Computed values

We ran LAK on r2SCAN geometries on an O atom (neighbours In at 2.09 Å (which has 4 O), Zn at 2.13 Å (5 O), In at 2.14 Å (4 O), Zn at 2.15 Å (4 O); 3.6 Å from the defect) at an O vacancy (charge +1; the missing O was bonded to 1 In, 1 Ga and 1 Zn; nearest metals In at 1.8 Å, Zn at 2.1 Å, Ga at 2.8 Å, In at 3.0 Å and Ga at 3.3 Å) in reduced-density amorphous InGaZnO4 (ρ = 5.24 g cm⁻³) (remark: a learned potential made the glass; this form is never the stable one in HSE06) and found that its local s spin magnetization inside the PAW sphere is 0.006 electrons and its p spin population ρp inside the atom's PAW sphere is 0.056 electrons.